First-principles data

Pd5Si2 in C2/c by anisotropic Eliashberg theory in r2SCAN → anisotropic Migdal–Eliashberg critical temperature T_c calculated with r²SCAN 0.2 K